Crystal & System & Functional & Remark & Result \\
\hline
methylated amorphous SiO2 (a model of SiOCH), with 2.8 Si-CH3 and 1.4 OH per nm² & reaction O-H* + Ru(EtCp)2 → O-Ru(EtCp)* + EtCpH (Ru(EtCp)2 = bis(ethylcyclopentadienyl)ruthenium) at a full inhibitor layer of benzoic acid (bound by PhCOOH + OH* → C7H5O2* + H2O; 0.7 per nm²), 1.45 nm² cell, gas at 10 Pa & transition-state theory on rev-vdW-DF2//r2SCAN+rVV10 & not checked against measurements; an unconfirmed saddle; one patch of a glass that a learned potential made; the separated products may be too high; the slab may have a lower form; with estimated vibrations & log10 of the site-normalized net reaction rate in s⁻¹ at 150 °C, with competing channels neglected -23.9; log10 of the site-normalized net reaction rate in s⁻¹ at 250 °C, with competing channels neglected -18.5; log10 of the site-normalized net reaction rate in s⁻¹ at 350 °C, with competing channels neglected -14.9 \\
gas-phase reaction W(OiPr)6 → W(OiPr)5 + OiPr & - & a collision-limit estimate on PBE0-D3(BJ) & not checked against measurements & maximum possible log10 k∞ at 200 °C, k∞ in s⁻¹ -11.9; maximum possible log10 k∞ at 300 °C, k∞ in s⁻¹ -6.0; maximum possible log10 k∞ at 400 °C, k∞ in s⁻¹ -1.8 \\
Si & Sc$_{i}$, charge 0, spin 3/2, about Td symmetry, nucleus: Si with 4 Si at 2.35 Å, 9.73 Å from the atom with the most spin, mean of 12 alike & PBEsol on HSE06 geometries & the ground state is unsure; sensitive to the k-mesh & atomic spin population (Voronoi partitioning) 0.004 electrons \\
the gas-phase dissociative electron attachment e⁻ + Nb(NH2)4 → Nb(NH2)3⁻ + NH2 & - & r2SCAN-D4//ωB97X-D3(BJ) & not checked against measurements; a ground state's spin is unsure & thermochemical threshold at 0 K 3.68 eV \\
free-standing (001) slab of monoclinic (P21/c) Hf$_{0.5}$Zr$_{0.5}$O$_{2}$ with 3 cation layers & Hf and Zr in alternate planes, bare & r2SCAN+rVV10 & not checked against measurements; it may have no barrier to the lower form; only metastable & surface energy γ (mean of both faces) 2.10 J m⁻²; energy with respect to the bulk monoclinic (P21/c) phase 1164.7 meV per cation; ΔE above the lowest-energy configuration found for the same film 156 meV per cation; absolute vacuum-level difference between the two surfaces 0.29 eV \\
capture of a free electron by vapor-phase As(OH)$_{2}$ with dissociation to As(OH)⁻ + OH & - & B2GP-PLYP-D3(BJ)//ωB97X-D3(BJ) & not checked against measurements & thermochemical threshold at 0 K 2.78 eV \\
dissociation of adsorbed CH$_{3}$CH$_{2}$CH$_{3}$ into adsorbed CH$_{3}$CH$_{2}$CH$_{2}$ and H on Mo(321) & - & rev-vdW-DF2 & not checked against measurements & ΔE$_{rxn}$ (species adsorbed separately) -0.87 eV \\
[Ga(C$_{2}$H$_{3}$N)(H$_{2}$O)$_{5}$]3+ cation in aqueous media & octahedral, singlet, ligand bound by 1 N; ligand, in any protonation state: acetonitrile & B3LYP-D4/C-PCM with no outer waters & - & r(O–H) for the most positive H 0.975 Å; zero-point energy 457.0 kJ mol⁻¹; gallium coordination number (CN) 6 \\